Calculations on Nb4Fe5Ge (space group P4/mmm, no. 123) with MACE-MPA-0 (machine-learned potential) (remark: without LO-TO splitting) yield a highest-frequency Γ mode without LO–TO splitting of 238 1/cm.

With DFT (PBEsol), we obtain for Y2Sc2InN5 (space group C2, no. 5) (remark: doubtful) a conduction-band effective mass of 0.33 mₑ.

With DFT (PBEsol), we obtain for silver hydrogen difluoride (AgHF2) (space group P63/mmc, no. 194) a lowest zone-center optical phonon frequency (negative if imaginary) of 24.14 1/cm, a mean high-frequency relative permittivity of 2.481 and a zero-frequency electronic refractive index (directional average) of 1.575.

Calculations on La4Se3 (space group R-3m, no. 166) with HSE06 hybrid DFT (remark: doubtful: it includes the strain energy of another functional's geometry) yield a formation energy of -1.85 eV/atom.

Calculations on Ba2AlSbO6 (space group Fm-3m, no. 225) with MACE-MPA-0 (machine-learned potential) yield a bulk modulus B0 of 144 GPa.

Calculations on NbRu4Al (space group F-43m) with MS-PBEl yield a density of states within about 0.2 eV of the Fermi energy of 1.067 states/eV per atom.

Calculations on β-TiIr (space group Pm-3m, no. 221) (at a pressure of 12 GPa) with r2SCAN meta-GGA yield a lattice parameter a of 3.059 Å, a D_calc of 13.92 g/cm3, an avg. NN distance rNN of 2.649 Å, a smallest first-neighbour distance of iridium of 2.649 Å, a largest Ir–ligand distance in the first coordination shell of 2.649 Å and a relative volume variation of -4.540 %.

Calculations on C6H14Cl4CoN2 (space group P21/c) with SCAN+rVV10 yield a net magnetic moment μ of 0.11 μB per atom.

With MACE-MPA-0 (machine-learned potential), we obtain for NiPt3Te4 (space group Fmmm, no. 69) ((001) biaxial strain, ε = +2%) a ΔE vs. the undeformed cell of 4.834 meV per atom and an average in-plane stress (tensile positive) of 1.478 GPa.

With DFT (PBEsol), we obtain for La2NiGa10 (space group I4/mmm, no. 139) ((100) biaxial strain, ε∥ = +3%, ε⊥ = 0) (remark: doubtful) a ΔE vs. the undeformed cell of 15.92 meV per atom.

With r2SCAN meta-GGA, we obtain for Ta2S5 (space group C2/c) a hole effective mass mh* harmonically averaged over directions of 0.458 mₑ.

With r2SCAN meta-GGA, we obtain for Ag4Sn (space group C2/m) (+3.6% biaxial strain in the (100) plane) a largest Ag–ligand distance in the first coordination shell of 3.100 Å and a perpendicular strain ε⊥ along the (100) normal of -5.493 %.